Simulation summary

* Hf3VCo4 intermetallic (space group P4/mmm), -1% (001) biaxial strain: HSE computed energy band gap 0.00 eV
* V2CO (space group P63/mmc), +3.6% shear strain between [0001] and [1-100]: r²SCAN computed energy band gap 0.00 eV